First-principles data

1. one H2O molecule on free-standing monolayer h-BN with a triangular 16-atom hole (ten B and six N) whose 12 rim atoms are replaced by O, the relaxed defect's two sides differ, and one is called the upper: rev-vdW-DF2 on r²SCAN+rVV10 geometries (remark: r2SCAN+rVV10 missed its lab check on the few such cases measured; partly strain, at r2SCAN+rVV10's lattice constant) energy barrier for transmission through the membrane from the physisorbed state on the upper side 0.054 eV, E(highest point of passage) − E(well inside the opening) 0.041 eV